In₁₂Pt₅(010) surface [Cmmm, orthorhombic]
functional: DFT (PBE)
work function φ: 3.71 eV